DFT results

chalcopyrite lithium indium ditelluride (space group I4̄2d, tetragonal)
functional: PET-OMat-S (machine-learned potential)
volume: 34.1 Å³/atom

K2AcLaSe4 (space group P2/m)
functional: r2SCAN
volume: 33.6 Å³/atom

CuAsTe (space group Pnma, orthorhombic)
functional: r2SCAN
volume: 24.7 Å³/atom

Y₂ScInN₄ (space group P4/mmm, tetragonal), +1.5% (001) biaxial strain
functional: optB86b-vdW
volume: 13.7 Å³/atom

SrCa₃S₄ (space group R3̄m, rhombohedral)
functional: LDA
volume: 22.7 Å³/atom

La₂CdCu (space group P4/mmm, tetragonal)
functional: GAM
volume: 29.1 Å³/atom

CdHg3STe3 (space group R3m)
functional: r2SCAN
volume: 32.9 Å³/atom

CrMn₂Ni (space group Fm3̄m, cubic), +2.4% (001) biaxial strain
functional: LDA
remark: doubtful
volume: 10.8 Å³/atom

CaRhSiN (space group P4/nmm, tetragonal)
functional: PET-OMAD-S (machine-learned potential)
volume: 15.3 Å³/atom

FePd2Cu (space group P4/mmm), -0.75% uniaxial strain along [001]
functional: HISS
remark: doubtful: it relaxed to a cell whose proportions differ from the given one's by over 8%
volume: 14.3 Å³/atom

Ta₂Ru₂PtCo₃ (space group C2/m, monoclinic)
functional: HSE06
volume: 13.3 Å³/atom

Mg₂HfZr₃In₆ (space group I4mm, tetragonal), at 1.5 GPa
functional: TM
volume: 21.1 Å³/atom